Calculated properties

r2SCAN meta-GGA gives a substitutional copper impurity at the hafnium site in hafnon (HfSiO4) (in its lowest form at each charge) (remark: the supercell may bias an open shell's anisotropy; not checked against measurements) a minimum eigenvalue of the elastic dipole tensor P(q = -1), electron chemical potential at the VBM (positive for a defect that expands the host) of -5.2 eV, a middle eigenvalue of the elastic dipole tensor, charge state -1, EF at the valence band maximum (positive for lattice expansion) of -4.2 eV and a highest principal component of the elastic dipole tensor, P_max (charge state -1, Fermi level at the valence band maximum, positive for expansion of the host) of 5.3 eV.